Computed values

- Cs2HfO12Te3 (R-3m): r2SCAN average Bader charge of Cs 0.91 e, average Bader charge of Hf 2.77 e, average Bader charge of Te 3.52 e, average Bader charge of O -1.26 e
- Ag2La6N (P2_1/c): r2SCAN average Bader charge of La 0.93 e, average Bader charge of Ag -1.76 e, average Bader charge of N -1.82 e
- In3AsSe3 (Pmn21): r2SCAN+rVV10 average Bader charge of In 1.02 e, average Bader charge of As -0.84 e, average Bader charge of Se -0.74 e
- MnIrGe (P-62m): r2SCAN average Bader charge of Mn 0.95 e, average Bader charge of Ir -0.97 e, average Bader charge of Ge 0.02 e
- Rb3AsS3 (P213): r2SCAN+rVV10 average Bader charge of Rb 0.81 e, average Bader charge of As 0.73 e, average Bader charge of S -1.05 e
- Ti4NbRh5 (P4/mmm): r2SCAN average Bader charge of Ti 1.44 e, average Bader charge of Nb 1.00 e, average Bader charge of Rh -1.35 e
- AsBaO6V (P2_1/c): r2SCAN average Bader charge of Ba 1.71 e, average Bader charge of V 2.31 e, average Bader charge of As 2.81 e, average Bader charge of O -1.14 e
- Ca2InNRu (P4/mmm): r2SCAN average Bader charge of Ca 1.35 e, average Bader charge of Ru -0.30 e, average Bader charge of In -0.95 e, average Bader charge of N -1.44 e